| compound | space group | method | calculated band gap with spin-orbit coupling [eV] |
|---|---|---|---|
| BaAlSn$_3$ | I4mm, No. 107 | DFT (r2SCAN) | 0.00 |
| Y$_4$SnTe$_4$ | C2/m, No. 12 | hybrid DFT (HSE06) | 0.00 |
| TiCoIrIn | F$\bar{4}$3m, No. 216 | DFT (r2SCAN) | 0.00 |
| ScPd3Pt | C2/m | DFT (r2SCAN) | 0.00 |
| Ba$_3$Au | Pnma, No. 62 | DFT (r2SCAN) | 0.00 |
| NiPt$_2$Al$_4$ | R$\bar{3}$m, No. 166 | DFT (r2SCAN) | 0.00 |
| TlPdNpS$_3$ | P2$_1$/m, No. 11 | r²SCAN+rVV10 | 0.00 |
| YSnTe | P4/nmm, No. 129 | hybrid DFT (HSE06) | 0.00 |
| RhSb$_3$S$_8$ | R$\bar{3}$m, No. 166 | r²SCAN+rVV10 | 0.00 |
| Ta$_3$Nb$_2$B$_6$ | Cmmm, No. 65 | DFT (r2SCAN) | 0.00 |
| PtAuZn$_2$ | Pmmm, No. 47 | DFT (r2SCAN) | 0.00 |
| InTe$_2$ | C2/m, No. 12 | r²SCAN+rVV10 | 0.00 |
| Sr$_3$Au$_6$Sn$_2$Si | P$\bar{3}$m1, No. 164 | DFT (r2SCAN) | 0.00 |
| Ba$_3$Zn$_3$Bi | P6$_3$/m, No. 176 | DFT (r2SCAN) | 0.00 |
| HfNiC | P$\bar{6}$2m, No. 189 | hybrid DFT (HSE06) | 0.00 |
| Sc$_2$Hf$_2$Al | Cmcm, No. 63 | DFT (r2SCAN) | 0.00 |
| Eu$_2$MgNpO$_6$ | C2/m, No. 12 | r²SCAN+U | 0.00 |
| YCu3Au2 | P6/mmm | DFT (r2SCAN) | 0.00 |
| ordered RhSn$_{0.5}$Si$_{0.5}$ | Pmmn, No. 59 | DFT (r2SCAN) | 0.00 |
| KW$_6$O$_{14}$(PO$_4$)$_2$ | Pm, No. 6 | r²SCAN+U | 0.00 |
| Li$_2$CuNpS$_4$ | P2/m, No. 10 | DFT (r2SCAN) | 0.00 |
| Ag$_3$Bi$_8$S$_{13}$ | C2/m, No. 12 | r²SCAN+rVV10 | 0.00 |
| In$_8$GaBi$_2$ | Immm, No. 71 | DFT (r2SCAN) | 0.00 |
| CaRhBi$_3$ | Amm2, No. 38 | r²SCAN+rVV10 | 0.00 |
| Rb8IBr4Cl3 | R-3m | r²SCAN+rVV10 | 4.49 |
| HfCuSn2 | P4/nmm | DFT (r2SCAN) | 0.00 |
| Y$_6$RuSn$_2$ | P$\bar{6}$2m, No. 189 | DFT (r2SCAN) | 0.00 |
| Ti$_4$SnSb | I4mm, No. 107 | DFT (r2SCAN) | 0.00 |
| Ag$_5$Au$_2$Bi | Immm, No. 71 | hybrid DFT (HSE06) | 0.00 |
| TiSn$_2$ | I4/mcm, No. 140 | DFT (r2SCAN) | 0.00 |
| Sr$_4$CmTi$_5$O$_{15}$ | C2/m, No. 12 | r²SCAN+U | 0.00 |
| ordered YGa$_{1.5}$Al$_{1.5}$B$_4$O$_{12}$ | P1, No. 1 | hybrid DFT (HSE06) | 7.12 |